Computed values

PBEsol gives Zr4MoN5 in R-3m a density of states within about 0.2 eV of the Fermi level of 0.444 states/eV per atom.
HSE06 predicts that CaOsPtSi2 (calcium osmium platinum silicide) in I-4m2 has a density of states within about 0.2 eV of the Fermi level of 0.228 states/eV per atom.